Simulation summary

Formula  Space group  Case  Method  Remark  Result
BrIPb  #62  substitutional oxygen on the iodine site  r2SCAN+rVV10 with HSE06 band edges  further charges may be stable  unpaired electron number in the q = 0 state 1; unpaired electron number in the q = -1 state 0.00
rock-salt BaSe  #225  substitutional nitrogen on the selenium site  r2SCAN+rVV10 with HSE06 band edges  -  unpaired electron number in the q = +2 state 1; unpaired electron number in the q = +1 state 0.00; unpaired electron number in the q = 0 state 1; unpaired electron number in the q = -1 state 0.00
CuPdS3Sb  #19  missing antimony atom  r2SCAN with HSE06 band edges  further charges may be stable  unpaired electron number in the q = +1 state 0.00; unpaired electron number in the q = -2 state 1; unpaired electron number in the q = -3 state 0.00
ordered PbZr0.25Ti0.75O3  #107  missing lead atom  r2SCAN with HSE06 band edges  further charges may be stable  unpaired electron number in the q = -1 state 1; unpaired electron number in the q = -2 state 0.00
xenotime-type O4PSc  -  substitutional zirconium on the scandium site  r2SCAN with HSE06 band edges  -  unpaired electron number in the q = +1 state 0.00; unpaired electron number in the q = 0 state 1
h-BN  #194  substitutional tungsten on the boron site  r2SCAN+rVV10 with HSE06 band edges  -  unpaired electron number in the q = +2 state 1; unpaired electron number in the q = +1 state 2; unpaired electron number in the q = 0 state 1; unpaired electron number in the q = -1 state 0.00; unpaired electron number in the q = -2 state 1
BaNb2O6  #55  substitutional potassium on the barium site  r2SCAN with HSE06 band edges  -  unpaired electron number in the q = +2 state 1; unpaired electron number in the q = +1 state 0.00; unpaired electron number in the q = 0 state 1; unpaired electron number in the q = -1 state 0.00
Al4O15Sc2Sr6  #5  substitutional zirconium on the scandium site  r2SCAN with HSE06 band edges  -  unpaired electron number in the q = +1 state 0.00; unpaired electron number in the q = 0 state 1; unpaired electron number in the q = -1 state 0.00
Ga2O4Sr  #14  substitutional silicon on the gallium site, on the 4e position, fractional coordinates 0.22, 0.56, 0.37  r2SCAN with HSE06 band edges  further charges may be stable  unpaired electron number in the q = +1 state 0.00; unpaired electron number in the q = 0 state 1
AlSe5Sr2Tb  #36  missing selenium atom, crystallographic site 4a located at 0, 0.5, 0.91  r2SCAN+rVV10 with HSE06 band edges  further charges may be stable  unpaired electron number in the q = +2 state 0.00; unpaired electron number in the q = +1 state 1; unpaired electron number in the q = 0 state 0.00
Ca2Li4MgN6Si2  #12  substitutional europium on the calcium site  r2SCAN with HSE06 band edges  -  unpaired electron number in the q = +1 state 6; unpaired electron number in the q = 0 state 7; unpaired electron number in the q = -1 state 8
ordered Ca3SbAs0.5P0.5  #14  substitutional oxygen on the antimony site  r2SCAN+rVV10 with HSE06 band edges  -  unpaired electron number in the q = +1 state 0.00; unpaired electron number in the q = 0 state 1; unpaired electron number in the q = -1 state 0.00
AlGaSe6Zn3  #146  antisite gallium on the aluminum sublattice  r2SCAN with HSE06 band edges  -  unpaired electron number in the q = +1 state 1; unpaired electron number in the q = 0 state 0.00
MoO12Se3Y2  #2  interstitial molybdenum  r2SCAN with HSE06 band edges  -  unpaired electron number in the q = +6 state 0.00; unpaired electron number in the q = +3 state 1; unpaired electron number in the q = +2 state 2; unpaired electron number in the q = +1 state 1; unpaired electron number in the q = 0 state 2; unpaired electron number in the q = -1 state 1
O4SiZn2 phase II  -  substitutional cobalt on the zinc site  r2SCAN with HSE06 band edges  -  unpaired electron number in the q = +2 state 5; unpaired electron number in the q = +1 state 4; unpaired electron number in the q = 0 state 3
B6Ba2MgO12  #148  missing oxygen atom, at (0.05, 0.22, 0.41), Wyckoff 18f  r2SCAN with HSE06 band edges  -  unpaired electron number in the q = +2 state 0.00; unpaired electron number in the q = 0 state 0.00; unpaired electron number in the q = -1 state 1; unpaired electron number in the q = -2 state 0.00